Computed values

Compound  Symmetry  System  Theory  Elastic strain energy [meV atom⁻¹]  Direction-averaged in-plane stress σ_ip (positive for tension) [GPa]
CdTlFBr2  P2_1/m  +1% isotropic strain within the (001) plane  vdW-DF-cx  0.533  0.327